formula & symmetry & method & result & experiment \\
\hline
cubic K2Sn2O3 & I213 & DFT-r2SCAN & D_calc 4.13 g/cm³; energy above the convex hull of competing phases -54 meV atom⁻¹; cohesive energy Ec 3.98 eV atom⁻¹ & K2Sn2O3 (rhombohedral, R-3m): density = 3.98 g/cm³ \\
monoclinic Lu2MnSn2 & C2/m & DFT-r2SCAN & D_calc 9.07 g/cm³; energy above the convex hull of competing phases 18 meV atom⁻¹; cohesive energy Ec 4.23 eV atom⁻¹; N(EF) 0.35 per eV per atom & - \\
MnSc2O4 & Fd-3m & DFT-r2SCAN & D_calc 4.04 g/cm³; energy above the convex hull of competing phases 13 meV atom⁻¹; cohesive energy Ec 6.52 eV atom⁻¹ & - \\
monoclinic Ra8Bi4O17 & Cm & DFT-r2SCAN & D_calc 8.78 g/cm³; energy above the convex hull of competing phases -3 meV atom⁻¹; cohesive energy Ec 4.47 eV atom⁻¹ & - \\
Fe7Al12 & P-1 & DFT-r2SCAN & D_calc 4.61 g/cm³; energy above the convex hull of competing phases 23 meV atom⁻¹; cohesive energy Ec 4.22 eV atom⁻¹; N(EF) 0.38 per eV per atom & - \\
orthorhombic Cs3AuSn4 & Pmmn & DFT-r2SCAN & D_calc 5.06 g/cm³; energy above the convex hull of competing phases -45 meV atom⁻¹; cohesive energy Ec 2.72 eV atom⁻¹ & - \\
orthorhombic RaGe & Cmcm & DFT-r2SCAN & D_calc 6.92 g/cm³; energy above the convex hull of competing phases -8 meV atom⁻¹; cohesive energy Ec 3.22 eV atom⁻¹; N(EF) 0.25 per eV per atom & - \\
chalcopyrite ZnSiP2 & I-42d & LAK & D_calc 3.32 g/cm³; energy above the convex hull of competing phases -147 meV atom⁻¹ & density = 3.39 g/cm³ (X-ray) \\
hexagonal FeCd & P6/mmm & DFT-r2SCAN & D_calc 7.65 g/cm³; energy above the convex hull of competing phases 356 meV atom⁻¹; cohesive energy Ec 2.51 eV atom⁻¹; N(EF) 0.54 per eV per atom & - \\
orthorhombic BaCrN2 & Cmce & DFT-r2SCAN & D_calc 5.56 g/cm³; energy above the convex hull of competing phases 29 meV atom⁻¹; cohesive energy Ec 4.75 eV atom⁻¹; N(EF) 0.21 per eV per atom & - \\
LaPd2Ga3 & P6/mmm & r2SCAN+rVV10 & D_calc 8.58 g/cm³; energy above the convex hull of competing phases 17 meV atom⁻¹; cohesive energy Ec 4.51 eV atom⁻¹; N(EF) 0.38 per eV per atom & - \\
monoclinic NbVCl6 & P2/m & r2SCAN+U+rVV10 & D_calc 3.16 g/cm³; energy above the convex hull of competing phases 38 meV atom⁻¹ & - \\
trigonal Ca2MnF6 & P-3m1 & r2SCAN+U & D_calc 3.60 g/cm³; energy above the convex hull of competing phases 17 meV atom⁻¹ & - \\
InSiS3 & P1 & DFT-r2SCAN & D_calc 3.25 g/cm³; energy above the convex hull of competing phases 27 meV atom⁻¹; cohesive energy Ec 3.90 eV atom⁻¹ & - \\
zircon-type PrCrO4 & - & DFT-r2SCAN & D_calc 4.86 g/cm³; energy above the convex hull of competing phases -8 meV atom⁻¹ & - \\
monoclinic Cu2NiSiO5 & C2/c & r2SCAN+U & D_calc 4.77 g/cm³; energy above the convex hull of competing phases 180 meV atom⁻¹ & - \\